Q: What does r2SCAN+rVV10//rev-vdW-DF2 give for the reaction CHNH* → CH* + NH* on Si/Ti-terminated C54-TiSi2(131) (axes a < b < c) (remark: not checked against measurements)?
A: The ΔrE for separately adsorbed species is -1.21 eV.

Q: What does PBEsol give for Ba1 Ge2 Li2 Mg2 in R-3m, rhombohedral (r2SCAN-relaxed structure)?
A: The ρλ along the a axis at constant λ is 87.4 ×10⁻¹⁶ Ω m², the c-axis ρ₀λ figure of merit in the constant-mean-free-path approximation is 95.4 ×10⁻¹⁶ Ω m² and the product of bulk resistivity and electron mean free path ρ0λ (constant λ, conductivity averaged over directions) is 89.9 ×10⁻¹⁶ Ω m².

Task: estimate the DD-PBE0 result for interstitial H in amorphous InGaZnO4 (cooled at 270 K/ps) (Fermi level at the conduction band minimum, against ½H2) (remark: a learned potential made the glass; not checked against measurements).
Answer: standard deviation of the defect formation energy across sites (q = +1) 0.24 eV and standard deviation of E_form across sites for q = -1 (only the hydride included at q = -1) 0.35 eV

Q: What does transition-state theory on r2SCAN+rVV10 give for the reaction O-H* + Hf(NMe2)4 → O-Hf(NMe2)3* + HNMe2 (Hf(NMe2)4 = tetrakis(dimethylamido)hafnium) at a full inhibitor layer of (dimethylamino)trimethylsilane (bound by SiMe3(NMe2) + H* → SiC3H9* + C2H7N; 3.9 per nm²), less one molecule per cell, on OH-terminated amorphous Ta2O5 (4.7 OH nm⁻²) (surface cell area 1.27 nm², p = 10 Pa) (remark: not checked against measurements; an unconfirmed saddle; one patch of a glass that a learned potential made; the slab has a lower form; with estimated vibrations)?
A: The log10 of the site-normalized net reaction rate in s⁻¹ at 150 °C, with competing channels neglected is -2.6, the log10 of the site-normalized net reaction rate in s⁻¹ at 250 °C, with competing channels neglected is -3.1 and the log10 of the site-normalized net reaction rate in s⁻¹ at 350 °C, with competing channels neglected is -3.5.

Q: What does r²SCAN give for monoclinic (P21/c) Hf0.5Zr0.5O2 with Ge on 6.25% of the cation sites (clamped to the polar phase's (111) plane at -1% biaxial strain, in its own lowest orientation, one quasi-random Hf15Zr15Ge2O64 cell) (remark: not checked against measurements; the monoclinic phase is strongly distorted)?
A: The shortest axis of the pseudocubic unit cell is 5.059 Å, the middle pseudocubic lattice parameter is 5.161 Å and the maximum pseudocubic lattice parameter is 5.387 Å.

Task: estimate the r2SCAN ΔSCF on r2SCAN+rVV10 geometries result for a C atom (bonded to 3 H and C) of intact adsorbed EtOH on clean (111) surface of iridium (adsorbate coverage of 0.98 per nm²) (remark: not checked against measurements).
Answer: core-level C 1s binding-energy shift (relative to C bonded to 3 H and C in gaseous EtOH, after adding the adsorbate-free surface's work function) -0.80 eV, initial-state part of the C 1s shift (relative to C bonded to 3 H and C in gaseous EtOH, after adding the adsorbate-free surface's work function) 1.39 eV and final-state (screening) part of the C 1s shift (relative to C bonded to 3 H and C in gaseous EtOH, after adding the adsorbate-free surface's work function) -2.19 eV

Task: estimate the r²SCAN result for Li migration by the vacancy mechanism in Al3Sc in Pm-3m (on Al's site, paired with a vacancy of Al) (remark: not checked against measurements; activation energies built on it missed their lab check).
Answer: activation energy for migration in three dimensions 1.08 eV and highest transition-state energy among the impurity hops, referenced to the ground-state impurity–vacancy complex 0.67 eV

Q: What does TASK on r2SCAN geometries give for heavily Hf-doped ZnO (P6₃mc) at a doping level of 8.8×10²⁰ cm⁻³ (2.08% of Zn replaced) (periodic neutral impurities, r2SCAN lattice of the undoped host, spin-orbit coupling neglected) (remark: not checked against measurements)?
A: The VBM shift upon doping, with host-core alignment is -0.007 eV, the valence-band-edge spectral weight after doping is 87 %, the hafnium character of the valence band edge is 0.1 %, the CBM energy of the doped crystal relative to the pristine CBM, after alignment at the host cores is -0.102 eV, the fraction of spectral weight preserved at the conduction band edge is 99 % and the Hf character of the CBM is 1.1 %.